Computed values

Q: What does HISS give for a Si dangling bond (backed by three Si, a model of the Pb1 centre) near the interface of SiO2 on (001) silicon (model 4) (in the silicon, 0.8 Å away from interface 2) (remark: one site in one model; shallow levels aren't counted)?
A: The stable charge with the Fermi level at the VBM of Si is 1 e and the stable charge with the Fermi level at the CBM of Si is -1 e.

Q: What does r2SCAN give for interstitial H near the interfaces of the HfO2/SiO2/Si(001) structure (amorphous SiO2 side, 0.2 Å from Si/SiO2 interface 1 at the upper Si(001) face, +1 charge state bonded to 2 Si, -1 state to 1 Si) (remark: one site in one model; shallow levels aren't counted; its depth differs with its charge)?
A: The stable charge with the Fermi level at the VBM of Si is 1 e and the stable charge with the Fermi level at the CBM of Si is -1 e.